r²SCAN gives ordered Zr$_{0.5}$Ti$_{0.5}$Cu (Fm-3m) a slope of ln(magnetic moment) vs. ln(volume) of 0.53 and a hydrostatic bulk modulus of 129 GPa. HSE06 gives Co$_2$(OH)$_3$Cl (C2/m) a computed energy gap of 4.31 eV. r2SCAN+rVV10 shifted to the HSE06 gap gives LaAuTeS (Pbcm) a refractive index n (λ → ∞) of 3.36, an electronic part of the relative permittivity (ε$_{el}$) of 11.3, a refractive index n (λ = 589 nm) of 4.12, a static electronic birefringence of 0.275, a Δn(589 nm) of 0.618 and a threshold energy for direct absorption of 1 per micrometer of 1.68 eV. r²SCAN predicts that La$_2$RhIrGe$_2$ (Pmc2$_1$) has a single-crystal elastic constant C11 of 173 GPa, a single-crystal elastic constant C12 of 98.1 GPa, a single-crystal elastic constant C13 of 77.9 GPa, a single-crystal elastic constant C22 of 130 GPa, a single-crystal elastic constant C23 of 84.5 GPa and a single-crystal elastic constant C33 of 146 GPa. r2SCAN+rVV10 predicts that KNpCl5 (C2/c) has a computed energy gap of 1.59 eV. r²SCAN gives Ta$_2$CoNiIr$_2$Zn$_2$ (P-4m2) a volume per atom of 14.1 Å³ per atom. r²SCAN gives LiMnO4 (Cmcm) a Mn quadrupolar coupling constant C$_Q$ (absolute value) of 6.60 MHz and a highest nuclear quadrupole resonance frequency of manganese of 1.79 MHz. r²SCAN gives AgBiMoO$_5$ (C2/c) a molybdenum 4d occupation number per atom of 3.5, a normalized first moment of the occupied Mo 4d projected density of states about the VBM of -6.54 eV, an oxygen 2p occupation number per atom of 4.8 and a normalized first moment of the occupied O 2p projected density of states about the VBM of -4.61 eV. r²SCAN predicts that Sr$_4$PdPt$_3$ (Pmm2) has a ħω_p of 1.29 eV, an RMS Fermi velocity of 3.50 ×10⁵ m/s, a ρλ of 122 ×10⁻¹⁶ Ω m², a minimum plasma frequency of 0.94 eV, a maximum plasma energy ħω_p of 1.59 eV and a ρλ along the most favorable axis of 74.0 ×10⁻¹⁶ Ω m². r2SCAN+rVV10 predicts that Pt$_2$Te (Cmcm) has a reflectance at a wavelength of 450 nm of 53 %, a reflectance at a wavelength of 550 nm of 56 %, a reflectance at a wavelength of 633 nm of 58 % and a reflectance at a wavelength of 650 nm of 58 %. r²SCAN predicts that PtAu (R-3m) has a bulk elastic modulus of 210 GPa. r²SCAN gives Na$_2$Tl$_2$MnO$_6$ (C2/m) a θ$_{CW}$ of -161 K. r2SCAN+rVV10 gives C$_{30}$H$_{28}$N$_2$NiS$_4$ (P-1) a volume per atom of 10.1 Å³ per atom. r²SCAN gives BaRh$_5$As$_2$ (Immm) an interband imaginary permittivity ε″ at 0.5 eV of 38, an interband imaginary permittivity ε″ at 0.75 eV of 47, an interband imaginary permittivity ε″ at 1 eV of 49, an interband imaginary permittivity ε″ at 1.25 eV of 35, an interband imaginary permittivity ε″ at 1.5 eV of 31 and an interband imaginary permittivity ε″ at 2 eV of 22. r²SCAN gives Na$_2$NbF$_7$ (C2/c) a m$_e$* of 46.00 m_0. r2SCAN+rVV10 gives C$_{24}$H$_{30}$Cd$_2$N$_2$O$_{10}$ (P-1) a rate of change of the band gap with pressure of -78.1 meV/GPa, a computed dE_g/d ln V of 1.41 eV, a computed direct band gap deformation potential ∂E$_g$,dir/∂ln V of 1.07 eV and a hydrostatic bulk modulus of 18.1 GPa. r2SCAN+rVV10 predicts that Cs2SeI6 (Fm-3m) has a volume per atom of 41.7 Å³ per atom. r2SCAN shifted to the HSE06 gap predicts that CsMnO$_4$ (Pnma) has a refractive index n (λ → ∞) of 1.98, an electronic part of the relative permittivity (ε$_{el}$) of 3.90, a refractive index n (λ = 589 nm) of 2.09, a static electronic birefringence of 0.011, a Δn(589 nm) of 0.011 and an Abbe coefficient of 10. r²SCAN gives LiZrPt (Cmcm) an unscreened plasma energy of the conduction electrons of 3.63 eV, a minimum unscreened ħω_p over polarizations of 3.18 eV, a lowest plasmon energy of 11.23 eV, a plasmonic quality factor −ε$_1$/ε$_2$ at 633 nm of 0.21, a solar absorptance α$_s$ (opaque) of 46 % and a luminous transmittance of a 10 nm thick film of 36 %. r2SCAN+rVV10 gives Sr$_2$AgAuBi$_2$ (P-6m2) a ρλ product along the least favorable axis of 865 ×10⁻¹⁶ Ω m². r2SCAN+U gives LiFeF$_3$ (P2$_1$/m) an effective mass of holes in the a direction of 6.8 m_0. r2SCAN shifted to the HSE06 gap + SOC predicts that BaPtF (R-3m) has a real part of the refractive index at 589 nm with the electric field perpendicular to c of 3.72 and a real part of the refractive index for E ∥ c at 589 nm of 2.41. r²SCAN predicts that Li$_2$GeO$_3$ (C2/m) has a m$_e$* of 0.53 m_0. r²SCAN gives Li8CdGa2 (R-3m) a volume per atom of 16.6 Å³ per atom.